Relaxed structures from a DFT study of B on Si's site next to S on Si's site in Si (Fd-3m)

They can include metastable forms and reference structures, such as a clean host or a free molecule. Learned potentials proposed many of the starting structures, and made any amorphous part.

A periodic cell (BSSi254, net moment 1 μB), relaxed in DD-r2SCAN (8.5% exact exchange):
256
Lattice="-10.8755 10.8755 10.8755 10.8755 -10.8755 10.8755 10.8755 10.8755 -10.8755" pbc="T T T"
Si 8.157 10.872 -8.153
Si 6.802 9.514 -6.789
Si 12.229 9.514 -6.798
Si 10.871 5.438 -5.434
Si 8.166 8.155 -5.424
Si 13.591 8.155 -5.44
Si 5.445 10.877 -5.429
Si 6.797 6.793 -4.079
Si 12.234 6.801 -4.074
Si 4.08 9.516 -4.077
Si 9.531 9.518 -4.058
Si 6.808 12.235 -4.066
Si 10.871 2.722 -2.718
Si 2.72 5.44 -2.716
Si 8.159 5.44 -2.716
Si 13.59 5.429 -2.727
Si 5.441 8.156 -2.718
Si 10.899 8.159 -2.687
Si 2.721 10.878 -2.72
Si 8.177 10.881 -2.694
Si 5.438 13.608 -2.728
Si 1.364 4.076 -1.358
Si 6.797 4.077 -1.363
Si 12.234 4.082 -1.355
Si 17.684 4.059 -1.371
Si 4.079 6.799 -1.357
Si 9.517 6.804 -1.352
Si 1.363 9.518 -1.359
Si 6.8 9.517 -1.357
Si 4.08 12.243 -1.365
Si 5.439 0.004 -0.001
Si 16.31 -0.004 0.003
Si 2.723 2.717 0
Si 8.166 2.732 -0.001
Si 13.591 2.716 0
Si 19.036 2.709 0.003
Si 0.009 5.433 0.003
Si 5.441 5.438 0
Si 16.325 5.407 -0.012
Si 10.899 5.469 0.003
Si 2.721 8.159 0.003
Si 8.16 8.164 0.008
Si 0.002 10.878 0
Si 5.439 10.88 -0.002
Si 2.717 13.602 -0.008
Si 2.714 19.03 -0.001
Si 0.001 21.746 0
Si 4.076 -1.358 1.357
Si 14.951 -1.363 1.362
Si 1.36 1.358 1.358
Si 6.802 1.367 1.358
Si 12.229 1.358 1.358
Si 17.672 1.355 1.362
Si -1.355 4.073 1.357
Si 4.08 4.079 1.36
Si 9.531 4.098 1.362
Si 14.954 4.071 1.359
Si 1.363 6.797 1.362
Si 6.8 6.799 1.361
Si 12.259 6.836 1.388
Si -1.354 9.515 1.359
Si 4.08 9.518 1.362
Si 9.526 9.519 1.364
Si 1.36 12.24 1.358
Si 6.801 12.233 1.359
Si 4.078 14.954 1.357
Si 1.35 17.666 1.358
Si -1.361 20.389 1.36
Si 5.434 -2.716 2.716
Si 16.315 -2.721 2.724
Si 2.718 0 2.719
Si 8.157 0.003 2.717
Si 13.593 0 2.72
Si 0.002 2.715 2.722
Si 5.446 2.727 2.721
Si 10.875 2.723 2.719
Si 16.313 2.716 2.722
Si -2.711 5.429 2.723
Si 2.721 5.436 2.723
Si 13.596 5.435 2.717
Si 8.177 5.462 2.725
Si 0.002 8.155 2.722
Si 5.439 8.154 2.724
Si 10.929 8.234 2.745
Si -2.717 10.873 2.717
Si 2.718 10.876 2.72
Si 8.163 10.879 2.724
Si -0.005 13.594 2.719
Si 5.437 13.592 2.715
Si 2.715 16.312 2.717
Si -0.009 19.023 2.721
Si 6.796 -1.357 4.075
Si 12.235 -1.361 4.078
Si -1.361 1.36 4.082
Si 4.079 1.364 4.077
Si 9.514 1.362 4.079
Si 14.955 1.358 4.084
Si 1.358 4.079 4.082
Si 6.808 4.09 4.08
Si 12.232 4.082 4.081
Si -1.364 6.801 4.079
Si 4.08 6.791 4.087
Si 9.551 6.834 4.072
Si 1.36 9.514 4.084
Si 6.801 9.515 4.078
Si -1.364 12.237 4.081
Si 4.079 12.234 4.078
Si 1.356 14.955 4.079
Si 6.796 14.952 4.074
Si -1.372 17.66 4.08
Si 4.075 17.673 4.075
Si 10.875 -5.433 5.438
Si 8.161 -2.717 5.428
Si 13.598 -2.719 5.436
Si 0 -0.001 5.443
Si 5.438 0.002 5.435
Si 10.878 0.002 5.435
Si -2.72 2.722 5.442
Si 2.718 2.718 5.443
Si 8.156 2.723 5.442
Si 13.594 2.723 5.438
Si -0.004 5.438 5.442
Si 10.877 5.451 5.436
Si 2.717 8.148 5.446
Si -2.751 8.159 5.414
Si 8.163 8.159 5.439
Si -0.005 10.875 5.438
Si 5.437 10.871 5.436
Si -2.733 13.592 5.436
Si 2.715 13.591 5.435
Si 8.151 13.594 5.438
Si 5.435 16.308 5.428
Si 5.438 5.428 5.452
Si 14.946 -6.797 6.798
Si 6.809 -4.091 6.778
Si 12.239 -4.078 6.796
Si 4.078 -1.361 6.791
Si 9.521 -1.362 6.792
Si 1.357 1.361 6.801
Si 6.793 1.359 6.802
Si 12.234 1.362 6.799
Si -1.358 4.076 6.804
Si 4.076 4.063 6.818
Si 9.517 4.085 6.796
Si 14.951 4.098 6.782
Si -4.086 6.804 6.796
Si 1.358 6.785 6.81
Si 6.8 6.796 6.797
Si 12.241 6.834 6.762
Si -1.38 9.518 6.782
Si 4.078 9.513 6.798
Si 9.515 9.522 6.798
Si -4.116 12.227 6.762
Si 1.356 12.235 6.799
Si 6.796 12.23 6.796
Si 4.08 14.948 6.792
Si -1.367 14.952 6.796
Si 5.45 -2.732 8.127
Si 8.164 0.003 8.149
Si 13.588 5.462 8.136
Si -0.014 8.155 8.147
Si -2.744 10.881 8.136
Si 10.875 -8.157 8.162
Si 8.162 -5.444 8.151
Si 10.885 -2.717 8.152
Si 2.721 -0.003 8.155
Si 0.002 2.716 8.171
Si 5.434 2.694 8.188
Si 10.871 2.723 8.157
Si -2.722 5.44 8.154
Si 2.712 5.417 8.181
Si 8.153 5.434 8.16
Si -5.446 8.164 8.153
Si 5.437 8.153 8.158
Si 10.874 8.159 8.15
Si 2.715 10.872 8.156
Si 8.153 10.873 8.16
Si -5.441 13.595 8.15
Si 5.435 13.584 8.152
Si 4.117 -4.107 9.488
Si 9.535 -4.091 9.504
Si 6.825 -1.4 9.488
Si 9.511 1.359 9.52
Si -4.075 4.077 9.516
Si 6.79 4.076 9.523
Si 12.233 4.09 9.505
Si -6.799 6.799 9.513
Si -1.36 6.793 9.516
Si 4.076 6.793 9.519
Si 9.516 6.796 9.513
Si -4.081 9.517 9.513
Si 1.35 9.514 9.511
Si 6.794 9.514 9.519
Si -6.798 12.233 9.512
Si -1.372 12.235 9.505
Si 4.075 12.231 9.517
Si 9.517 12.23 9.517
Si 1.384 -1.331 9.556
Si 4.049 1.334 9.556
Si -1.325 1.352 9.554
Si 1.366 4.043 9.554
Si 2.767 -2.759 10.837
Si 5.476 -0.049 10.837
Si 8.186 -2.732 10.864
Si -2.713 2.72 10.879
Si 8.125 2.694 10.879
Si -5.439 5.438 10.872
Si -0.002 5.431 10.879
Si 5.429 5.433 10.884
Si 10.861 5.428 10.875
Si -2.721 8.156 10.872
Si 2.714 8.155 10.874
Si 8.155 8.153 10.876
Si -0.009 10.877 10.868
Si 0.054 0.025 10.954
Si 2.693 2.664 10.954
S 4.168 -1.45 12.145
Si 6.825 -4.107 12.196
Si -1.361 4.078 12.242
Si 4.074 4.068 12.239
Si 9.495 4.063 12.237
Si -4.082 6.799 12.234
Si 1.36 6.792 12.235
Si 6.794 6.793 12.237
Si -1.361 9.516 12.233
Si 6.757 1.334 12.264
Si 1.446 1.272 12.422
Si 5.477 -2.759 13.546
Si 0.002 2.716 13.599
Si 5.359 2.664 13.62
Si -2.722 5.44 13.593
Si 2.714 5.431 13.599
Si 8.132 5.417 13.601
Si 0.001 8.156 13.59
B 2.4 0.318 13.913
Si 4.049 -4.039 14.929
Si 6.757 -1.331 14.929
Si 1.446 -1.174 14.867
Si 3.891 1.272 14.867
Si 6.759 4.042 14.947
Si -1.358 6.798 14.949
Si 6.793 -6.794 14.954
Si -1.359 1.367 14.963
Si 1.35 4.077 14.963
Si 4.078 6.792 14.953
Si 5.434 -5.407 16.289
Si 2.693 -2.641 16.259
Si 0.002 0.003 16.311
Si 5.359 0.025 16.259
Si 2.714 2.716 16.311
Si 5.434 5.431 16.315
Si 4.074 -1.356 17.663
Si 1.35 1.367 17.672
Si -1.357 4.075 17.67
Si 2.714 0.004 19.026
Si 1.36 -1.36 20.387

A periodic cell (BSSi254, charge +1), relaxed in r2SCAN:
256
Lattice="-10.8885 10.8885 10.8885 10.8885 -10.8885 10.8885 10.8885 10.8885 -10.8885" pbc="T T T"
Si 10.888 10.885 -10.885
Si 9.525 9.525 -9.526
Si 8.166 10.886 -8.163
Si 6.81 9.526 -6.796
Si 12.243 9.526 -6.807
Si 9.524 12.251 -6.803
Si 10.883 5.444 -5.441
Si 8.174 8.164 -5.432
Si 13.606 8.166 -5.448
Si 5.451 10.889 -5.435
Si 10.887 10.888 -5.442
Si 9.52 4.082 -4.083
Si 6.804 6.802 -4.083
Si 12.249 6.809 -4.08
Si 4.084 9.528 -4.081
Si 9.541 9.529 -4.065
Si 6.816 12.25 -4.071
Si 10.883 2.725 -2.721
Si 8.167 5.446 -2.72
Si 13.603 5.439 -2.726
Si 5.444 8.165 -2.722
Si 10.908 8.166 -2.695
Si 2.723 10.891 -2.722
Si 8.184 10.89 -2.7
Si 5.445 13.622 -2.73
Si 4.083 1.361 -1.36
Si 20.415 1.356 -1.357
Si 1.365 4.083 -1.357
Si 6.805 4.083 -1.364
Si 12.249 4.085 -1.356
Si 17.703 4.066 -1.371
Si 4.083 6.801 -1.364
Si 9.526 6.811 -1.355
Si 1.364 9.53 -1.36
Si 6.805 9.528 -1.36
Si 4.083 12.258 -1.366
Si 4.081 17.694 -1.361
Si 1.36 20.415 -1.36
Si 5.446 0.003 0.001
Si 2.724 2.721 0.003
Si 8.173 2.734 -0.002
Si 13.606 2.717 0.001
Si 19.055 2.714 0.004
Si 0.007 5.442 0.004
Si 5.444 5.443 0
Si 16.34 5.414 -0.008
Si 10.908 5.471 0.001
Si 2.723 8.164 -0.001
Si 8.162 8.169 0.004
Si 0.003 10.892 0.001
Si 5.442 10.892 -0.002
Si 2.72 13.619 -0.008
Si 2.717 19.051 0.001
Si 4.083 -1.362 1.36
Si 9.525 -1.36 1.36
Si 14.971 -1.363 1.361
Si 1.36 1.36 1.362
Si 6.81 1.369 1.361
Si 12.243 1.358 1.36
Si 17.692 1.357 1.364
Si -1.36 4.08 1.358
Si 4.084 4.084 1.363
Si 9.541 4.1 1.364
Si 14.97 4.074 1.362
Si 1.364 6.806 1.364
Si 6.805 6.806 1.363
Si 12.269 6.838 1.394
Si -1.353 9.527 1.362
Si 4.083 9.526 1.361
Si 9.522 9.53 1.364
Si 6.804 12.249 1.361
Si 1.362 12.255 1.36
Si 4.081 14.972 1.36
Si 1.351 17.687 1.361
Si 10.888 -2.72 2.72
Si 16.334 -2.722 2.726
Si 2.721 -0.001 2.723
Si 8.166 0.003 2.72
Si 13.61 0 2.722
Si 0 2.721 2.726
Si 5.451 2.73 2.724
Si 10.887 2.724 2.722
Si 16.331 2.717 2.726
Si -2.719 5.439 2.729
Si 2.723 5.443 2.726
Si 13.61 5.436 2.722
Si 8.184 5.466 2.725
Si 0.003 8.166 2.726
Si 5.442 8.163 2.726
Si 10.926 8.24 2.738
Si -2.715 10.888 2.722
Si 2.721 10.888 2.722
Si 8.163 10.892 2.727
Si -0.003 13.611 2.723
Si 5.44 13.609 2.72
Si 2.718 16.332 2.72
Si -0.01 19.046 2.724
Si 9.526 -4.081 4.079
Si 14.971 -4.083 4.084
Si 6.803 -1.359 4.08
Si 12.248 -1.361 4.083
Si 4.083 1.366 4.081
Si 9.524 1.363 4.085
Si 14.972 1.358 4.089
Si 1.358 4.085 4.086
Si 6.816 4.095 4.085
Si 12.245 4.082 4.088
Si 17.689 4.085 4.083
Si -1.364 6.809 4.084
Si 4.083 6.799 4.092
Si 9.558 6.836 4.079
Si 1.362 9.526 4.089
Si 6.804 9.526 4.084
Si 4.082 12.249 4.084
Si -1.362 12.253 4.087
Si 9.514 12.259 4.094
Si 1.358 14.974 4.085
Si 6.801 14.971 4.079
Si -1.374 17.682 4.085
Si 4.079 17.694 4.079
Si 8.167 -2.719 5.437
Si 13.612 -2.72 5.444
Si 5.443 0.003 5.44
Si 10.888 0.003 5.444
Si -2.723 2.724 5.449
Si 2.721 2.722 5.447
Si 8.165 2.726 5.448
Si 13.61 2.723 5.445
Si -0.004 5.444 5.449
Si 10.89 5.454 5.443
Si -2.75 8.166 5.424
Si 8.17 8.168 5.442
Si -0.003 10.888 5.445
Si 5.44 10.885 5.444
Si -2.733 13.608 5.443
Si 2.717 13.609 5.444
Si 5.439 16.33 5.437
Si 10.882 -5.433 5.45
Si 5.445 5.435 5.456
Si 2.72 8.158 5.453
Si 8.153 13.616 5.45
Si 6.815 -4.094 6.789
Si 12.253 -4.08 6.806
Si 4.082 -1.361 6.797
Si 9.528 -1.365 6.803
Si 1.356 1.364 6.805
Si 6.8 1.36 6.808
Si 12.247 1.363 6.808
Si -1.361 4.082 6.811
Si 4.08 4.068 6.823
Si 9.527 4.088 6.805
Si 14.968 4.1 6.791
Si -4.09 6.81 6.806
Si 1.359 6.793 6.818
Si 6.807 6.804 6.806
Si 12.253 6.836 6.774
Si -6.809 9.53 6.81
Si -1.38 9.529 6.792
Si 4.081 9.525 6.807
Si 9.535 9.527 6.797
Si -4.116 12.244 6.774
Si 6.801 12.244 6.806
Si 1.358 12.251 6.808
Si 4.085 14.969 6.804
Si 5.452 -2.731 8.137
Si 13.607 5.466 8.148
Si -2.745 10.89 8.148
Si 10.882 -8.161 8.179
Si 8.168 -5.448 8.164
Si 13.609 -5.45 8.162
Si 10.895 -2.719 8.165
Si 2.722 -0.001 8.159
Si 8.17 0.006 8.162
Si 0.001 2.719 8.177
Si 5.443 2.701 8.194
Si 10.884 2.726 8.167
Si -2.725 5.445 8.165
Si 2.719 5.424 8.189
Si 8.164 5.442 8.168
Si -5.449 8.169 8.169
Si -0.013 8.164 8.158
Si 5.444 8.165 8.166
Si 10.89 8.168 8.162
Si 2.717 10.886 8.166
Si 8.171 10.888 8.161
Si -5.448 13.608 8.162
Si 5.439 13.602 8.165
Si 4.122 -4.106 9.505
Si 9.543 -4.094 9.517
Si 6.827 -1.401 9.505
Si 9.524 1.36 9.532
Si -4.081 4.082 9.527
Si 6.799 4.082 9.534
Si 12.248 4.095 9.516
Si -1.362 6.802 9.527
Si 4.081 6.804 9.529
Si 9.526 6.804 9.525
Si -4.085 9.528 9.527
Si 1.351 9.526 9.522
Si 6.808 9.525 9.525
Si -1.374 12.25 9.517
Si 4.079 12.245 9.529
Si 1.38 -1.329 9.561
Si 4.05 1.34 9.561
Si -1.33 1.356 9.559
Si 1.365 4.051 9.559
Si 2.759 -2.754 10.858
Si 8.195 -2.731 10.88
Si 5.474 -0.039 10.858
Si -2.718 2.719 10.891
Si 8.138 2.701 10.889
Si -5.445 5.443 10.888
Si 0.001 5.439 10.891
Si 5.44 5.446 10.892
Si 10.876 5.435 10.887
Si -2.722 8.165 10.888
Si 2.717 8.167 10.886
Si 8.166 8.164 10.888
Si -0.01 10.889 10.881
Si 5.445 10.886 10.887
Si 0.038 0.015 10.962
Si 2.706 2.683 10.962
Si 6.827 -4.106 12.211
S 4.148 -1.428 12.184
Si -4.081 6.801 12.248
Si 1.36 6.805 12.249
Si 6.771 1.34 12.282
Si -1.354 4.074 12.25
Si 4.079 4.087 12.253
Si 9.509 4.068 12.252
Si 6.804 6.804 12.251
Si 1.444 1.276 12.409
Si 5.475 -2.754 13.573
Si 0.001 2.72 13.634
Si 5.37 2.683 13.626
Si -2.718 5.438 13.611
Si 2.717 5.446 13.615
Si 8.143 5.425 13.613
Si -5.444 8.165 13.609
B 2.422 0.299 13.91
Si 1.444 -1.202 14.888
Si 3.924 1.276 14.888
Si 4.05 -4.051 14.952
Si 6.771 -1.329 14.952
Si 1.35 4.095 14.982
Si 6.773 4.051 14.967
Si 5.443 -5.418 16.313
Si 2.706 -2.649 16.294
Si 0.001 0.023 16.331
Si 5.37 0.015 16.295
Si 2.698 2.719 16.331
Si 5.441 5.439 16.331
Si 1.35 1.371 17.707
Si -1.361 4.082 17.693
Si 4.082 4.074 17.686
Si 2.717 0.004 19.058

A periodic cell (BSSi254, net moment 1 μB), relaxed in r2SCAN:
256
Lattice="-10.8885 10.8885 10.8885 10.8885 -10.8885 10.8885 10.8885 10.8885 -10.8885" pbc="T T T"
Si 8.166 10.886 -8.163
Si 6.81 9.525 -6.797
Si 12.243 9.526 -6.806
Si 10.883 5.444 -5.44
Si 8.174 8.165 -5.431
Si 13.607 8.165 -5.446
Si 5.451 10.889 -5.436
Si 6.804 6.801 -4.083
Si 12.248 6.809 -4.078
Si 4.084 9.527 -4.082
Si 9.541 9.529 -4.063
Si 6.816 12.25 -4.071
Si 10.883 2.725 -2.721
Si 2.723 5.445 -2.72
Si 8.169 5.447 -2.719
Si 13.606 5.437 -2.728
Si 5.446 8.166 -2.721
Si 10.911 8.169 -2.691
Si 2.723 10.891 -2.723
Si 8.185 10.893 -2.698
Si 5.444 13.623 -2.731
Si 1.365 4.081 -1.36
Si 6.805 4.082 -1.364
Si 12.248 4.087 -1.356
Si 17.704 4.064 -1.372
Si 4.083 6.806 -1.359
Si 9.528 6.812 -1.353
Si 1.363 9.529 -1.36
Si 6.808 9.528 -1.358
Si 4.084 12.257 -1.366
Si 5.445 0.004 -0.001
Si 16.329 -0.003 0.003
Si 2.725 2.72 0
Si 8.174 2.735 0
Si 13.607 2.719 0
Si 19.058 2.712 0.003
Si 0.008 5.44 0.003
Si 5.446 5.445 0.001
Si 16.343 5.415 -0.011
Si 10.911 5.474 0.004
Si 2.724 8.168 0.003
Si 8.169 8.173 0.008
Si 0.001 10.891 0
Si 5.444 10.892 -0.002
Si 2.719 13.618 -0.008
Si 2.717 19.052 -0.001
Si 0.001 21.772 0
Si 4.08 -1.36 1.359
Si 14.969 -1.364 1.363
Si 1.361 1.36 1.36
Si 6.81 1.369 1.36
Si 12.243 1.359 1.36
Si 17.692 1.357 1.364
Si -1.357 4.078 1.359
Si 4.084 4.084 1.362
Si 9.541 4.102 1.364
Si 14.971 4.077 1.361
Si 1.363 6.806 1.364
Si 6.808 6.807 1.363
Si 12.272 6.843 1.389
Si -1.357 9.527 1.361
Si 4.084 9.529 1.363
Si 9.536 9.531 1.365
Si 6.808 12.248 1.361
Si 1.361 12.254 1.36
Si 4.082 14.972 1.359
Si 1.352 17.688 1.36
Si -1.363 20.413 1.362
Si 5.441 -2.72 2.72
Si 16.334 -2.724 2.727
Si 2.721 0 2.723
Si 8.166 0.003 2.72
Si 13.609 0 2.723
Si 0.001 2.719 2.725
Si 5.451 2.73 2.724
Si 10.887 2.726 2.723
Si 16.332 2.719 2.725
Si -2.716 5.437 2.726
Si 2.723 5.443 2.726
Si 13.611 5.442 2.721
Si 8.185 5.468 2.728
Si 0.001 8.166 2.725
Si 5.444 8.164 2.727
Si 10.941 8.242 2.747
Si -2.721 10.886 2.721
Si 2.721 10.888 2.723
Si 8.171 10.892 2.727
Si -0.005 13.61 2.723
Si 5.443 13.608 2.718
Si 2.718 16.331 2.72
Si -0.009 19.046 2.724
Si 6.804 -1.359 4.08
Si 12.249 -1.363 4.083
Si -1.364 1.362 4.086
Si 4.083 1.366 4.082
Si 9.525 1.364 4.085
Si 14.972 1.359 4.089
Si 1.359 4.084 4.086
Si 6.816 4.095 4.085
Si 12.246 4.086 4.086
Si -1.367 6.809 4.084
Si 4.084 6.799 4.092
Si 9.561 6.841 4.077
Si 1.361 9.526 4.089
Si 6.808 9.527 4.083
Si 4.083 12.248 4.083
Si -1.366 12.251 4.086
Si 1.357 14.973 4.085
Si 6.803 14.969 4.079
Si -1.374 17.681 4.085
Si 4.08 17.694 4.08
Si 10.887 -5.439 5.445
Si 8.169 -2.721 5.436
Si 13.614 -2.723 5.443
Si -0.001 -0.001 5.449
Si 5.444 0.002 5.442
Si 10.89 0.002 5.442
Si -2.724 2.725 5.449
Si 2.721 2.721 5.449
Si 8.165 2.726 5.449
Si 13.609 2.726 5.445
Si -0.005 5.444 5.449
Si 10.89 5.457 5.442
Si -2.754 8.169 5.421
Si 8.172 8.169 5.445
Si -0.006 10.888 5.445
Si 5.443 10.884 5.443
Si -2.736 13.608 5.443
Si 2.718 13.607 5.442
Si 8.16 13.611 5.445
Si 5.441 16.328 5.436
Si 5.444 5.435 5.458
Si 2.719 8.158 5.453
Si 14.965 -6.807 6.805
Si 6.815 -4.095 6.787
Si 12.253 -4.083 6.804
Si 4.083 -1.362 6.8
Si 9.531 -1.364 6.801
Si 1.358 1.363 6.809
Si 6.8 1.361 6.81
Si 12.247 1.363 6.807
Si -1.361 4.081 6.812
Si 4.08 4.068 6.825
Si 9.528 4.089 6.804
Si 14.968 4.102 6.791
Si -4.091 6.812 6.804
Si 1.359 6.793 6.818
Si 6.808 6.804 6.805
Si 12.256 6.841 6.771
Si -1.382 9.529 6.792
Si 4.082 9.525 6.807
Si 9.527 9.533 6.805
Si -4.121 12.242 6.771
Si 6.803 12.244 6.804
Si 1.357 12.25 6.807
Si -1.369 14.97 6.804
Si 4.084 14.966 6.801
Si 5.455 -2.735 8.138
Si 13.604 5.467 8.146
Si -2.747 10.893 8.147
Si 10.887 -8.166 8.172
Si 8.17 -5.45 8.162
Si 10.896 -2.72 8.163
Si 2.723 -0.002 8.165
Si 8.172 0.003 8.16
Si 0.001 2.719 8.18
Si 5.44 2.698 8.197
Si 10.883 2.726 8.168
Si -2.726 5.446 8.163
Si 2.715 5.423 8.191
Si 8.162 5.44 8.17
Si -5.453 8.173 8.163
Si -0.014 8.165 8.158
Si 5.443 8.163 8.168
Si 10.887 8.169 8.16
Si 2.718 10.886 8.166
Si 8.164 10.886 8.168
Si -5.448 13.611 8.16
Si 5.441 13.601 8.163
Si 4.12 -4.11 9.502
Si 9.545 -4.095 9.516
Si 6.83 -1.4 9.502
Si 9.522 1.361 9.532
Si -4.081 4.082 9.527
Si 6.797 4.081 9.535
Si 12.247 4.095 9.516
Si -6.808 6.807 9.524
Si -1.362 6.801 9.527
Si 4.081 6.801 9.53
Si 9.527 6.804 9.524
Si -4.087 9.528 9.524
Si 1.352 9.525 9.522
Si 6.803 9.525 9.53
Si -6.806 12.248 9.524
Si -1.374 12.25 9.516
Si 4.08 12.245 9.529
Si 9.528 12.244 9.529
Si 1.384 -1.334 9.566
Si 4.055 1.337 9.566
Si -1.327 1.353 9.564
Si 1.367 4.048 9.564
Si 2.764 -2.762 10.849
Si 5.482 -0.044 10.85
Si 8.194 -2.735 10.877
Si -2.717 2.722 10.892
Si 8.135 2.698 10.893
Si -5.445 5.444 10.886
Si -0.002 5.437 10.892
Si 5.436 5.44 10.896
Si 10.874 5.435 10.888
Si -2.724 8.166 10.886
Si 2.717 8.165 10.887
Si 8.165 8.163 10.889
Si -0.009 10.89 10.881
Si 0.052 0.024 10.965
Si 2.697 2.668 10.965
Si 6.83 -4.11 12.212
S 4.163 -1.442 12.17
Si -4.086 6.806 12.249
Si 1.361 6.801 12.25
Si -1.363 9.527 12.248
Si 6.766 1.337 12.278
Si -1.361 4.082 12.256
Si 4.079 4.073 12.254
Si 9.507 4.068 12.252
Si 6.802 6.801 12.251
Si 1.448 1.273 12.433
Si 5.483 -2.762 13.568
Si 0.002 2.718 13.617
Si 5.367 2.668 13.635
Si -2.725 5.445 13.609
Si 2.717 5.438 13.615
Si 8.141 5.423 13.617
Si 0.001 8.166 13.607
B 2.405 0.316 13.927
Si 4.055 -4.046 14.948
Si 6.766 -1.334 14.948
Si 1.448 -1.179 14.884
Si 3.9 1.273 14.884
Si 6.8 -6.801 14.972
Si -1.362 1.369 14.98
Si 6.768 4.048 14.965
Si 1.352 4.083 14.98
Si -1.361 6.806 14.968
Si 4.082 6.801 14.971
Si 5.44 -5.414 16.31
Si 2.697 -2.647 16.28
Si 0.003 0.005 16.33
Si 5.367 0.024 16.28
Si 2.715 2.718 16.33
Si 5.44 5.437 16.334
Si 4.078 -1.358 17.685
Si 1.352 1.369 17.694
Si -1.359 4.08 17.691
Si 2.717 0.004 19.049
Si 1.361 -1.362 20.412
